Formula	Theory	Remark	Binding energy of the free neutral atom to the sheet (positive if bound) [eV]
adatom of H on free-standing monolayer WSe2 (2H) under 4% biaxial tension	r²SCAN+rVV10	depends on the cell's size; the same atoms are lower as another defect; not checked against measurements	0.68
interstitial Co inside the layer in free-standing monolayer 2H-WS2	r²SCAN+rVV10	the same atoms are lower as another defect; not checked against measurements	-0.80
adatom of S on free-standing monolayer MoS2 (2H) under 2% biaxial compression	r²SCAN+rVV10	not checked against measurements	2.01